{"compound": "SiO2(101)-supported Ir_3 (α-cristobalite phase, 2.4 –OSiMe3 and 2.4 –OH per nm² of surface)", "method": "r²SCAN+rVV10", "remark": "this method missed its lab check; reactions weren't searched for, so a lower one may exist", "energy of a form that breaks surface bonds, relative to the lowest intact form [eV]": -1.70}
{"compound": "a 6-atom Cu cluster on Si(100)-(2×1), with one NH2 and one H on each dimer, and every NH2 on the same side of the row", "method": "r²SCAN+rVV10", "remark": "this method missed its lab check; reactions weren't searched for, so a lower one may exist", "energy of a form that breaks surface bonds, relative to the lowest intact form [eV]": -1.21}
{"compound": "a 4-atom Nb cluster on hydroxylated monoclinic HfO2(-111), with 2.3 terminal OH and 2.3 bridging OH per nm²", "method": "r²SCAN+rVV10", "remark": "this method missed its lab check; reactions weren't searched for, so a lower one may exist", "energy of a form that breaks surface bonds, relative to the lowest intact form [eV]": -1.98}
{"compound": "a 3-atom W cluster on bare α-MoO3(010)", "method": "r²SCAN+rVV10", "remark": "this method missed its lab check; reactions weren't searched for, so a lower one may exist", "energy of a form that breaks surface bonds, relative to the lowest intact form [eV]": -0.51}